## aqueous-phase [NbO(C$_2$H$_4$NO$_2$)(C$_2$H$_5$NO$_2$)(OH)$_2$], distorted octahedral, singlet, ligand bound by 1 amine N and 2 carboxyl O, protonated at amine N; ligand, in any protonation state: glycinate
B3LYP-D4/C-PCM with no outer waters results
O-H bond length of the most positive H: 0.970 Å
zero-point energy: 479.3 kJ/mol
coordination number of Nb: 6